Calculated properties

Compound  Space group  Method  Remark  me* [m₀]
RbBeSb  P-6m2  LDA (VWN)  -  0.24
TiSi3C4  Amm2, no. 38  TASK  doubtful  0.58
In3GaAl2As6  P-4m2, no. 115  r2SCAN  -  0.06
Ba4Zn2Bi3P  Cm, no. 8  r2SCAN  -  0.72
LiScPtSn  F-43m, no. 216  AM05  -  1.67
ScInS2  R-3m, no. 166  PBEsol  doubtful: the gap is so narrow that the bands may be inverted  0.94
Ba2LuFeO6  Fm-3m, no. 225  LAK  not the ground state  0.42
Ca2AuN  R-3m, no. 166  EV93  -  0.20